{"formula": "Zn substituting for Ti at the (011) twin boundary in C54 TiSi2", "case": "one solute atom per 1.13 nm², with a the shortest axis and c the longest", "xc": "RPBE", "remark": "not checked against measurements", "segregation energy from a substitutional site in bulk TiSi2 (negative if bound) (most stable site) [eV]": -0.59}